Crystal & Space group & Case & Method & Calculated gap between filled and empty levels [eV] \\
\hline
Ca6SnGeO2 & No. 225 & neutral Ca vacancy defect, 30-atom cell & GGA-PBEsol & 0.000 \\